Computed values

Rb₂Mg₅Tl₃ (I4/mmm)
functional: DFT (r2SCAN)
ε′(633 nm): -5.3
imaginary part of the dielectric function at 633 nm: 23

Li₂Co₃O₆ (Cc)
functional: r2SCAN+U
Co 3d orbital occupancy per atom: 7.1
centre of gravity of the occupied Co 3d states with respect to the top of the valence band: -2.45 eV
O 2p orbital occupancy per atom: 5.0
centre of gravity of the occupied O 2p states with respect to the top of the valence band: -3.20 eV